reaction IrCp(CO)2* → Ir(CO)2* + (Cp)* on Ir(111) precovered with 5.0 O per nm², surface cell area 1.61 nm²
functional: optB88-vdW//rev-vdW-DF2
remark: the same calculation in rev-vdW-DF2 missed its lab check on clean surfaces' barriers; DFT didn't follow the whole path
saddle-point energy with respect to the gaseous reactant: -2.31 eV
TS energy shift, covered minus clean surface, gas-referenced: 0.71 eV